K4(H2P2O7)2·H2O (No. 15) by r²SCAN + SOC → spin-orbit-induced spin splitting in the valence band 0.00 meV, valence-band linear Rashba/Dresselhaus spin-splitting coefficient 0.00 eV Å, conduction-band spin splitting 0.00 meV, conduction band spin splitting parameter α_c 0.00 eV Å
xenotime-type lanthanum orthophosphate by r²SCAN + SOC → spin-orbit-induced spin splitting in the valence band 0.00 meV, valence-band linear Rashba/Dresselhaus spin-splitting coefficient 0.00 eV Å, conduction-band spin splitting 0.00 meV, conduction band spin splitting parameter α_c 0.00 eV Å
PbGeS3 (No. 14) by r²SCAN + SOC → spin-orbit-induced spin splitting in the valence band 0.00 meV, valence-band linear Rashba/Dresselhaus spin-splitting coefficient 0.00 eV Å, conduction-band spin splitting 0.00 meV, conduction band spin splitting parameter α_c 0.00 eV Å
Bi2Au3Rb3 (No. 166) by r²SCAN + SOC → spin-orbit-induced spin splitting in the valence band 0.00 meV, valence-band linear Rashba/Dresselhaus spin-splitting coefficient 0.00 eV Å, conduction-band spin splitting 0.00 meV, conduction band spin splitting parameter α_c 0.00 eV Å